First-principles data

DFT (r2SCAN) run on Ti3Hf6C2N6 in P-31m finished: bulk modulus K = 243 GPa
r²SCAN+rVV10 run on AcBN2 in R-3c finished: bulk modulus K = 134 GPa
DFT (r2SCAN) run on Zr2CN in R-3m finished: bulk modulus K = 247 GPa
DFT-PBEsol run on Pt7OsRu8Sc15Si in Cm finished: bulk modulus K = 168 GPa
DFT-PBEsol run on Nb2PSe2 in P63/mmc finished: bulk modulus K = 64 GPa
r²SCAN+U run on WSiO5 in P4/n finished: bulk modulus K = 52 GPa
r²SCAN+rVV10 run on W2Re3O2N8H5 in Cm finished: bulk modulus K = 158 GPa
DFT (r2SCAN) run on AlGaCaGe in P-3m1 finished: bulk modulus K = 59 GPa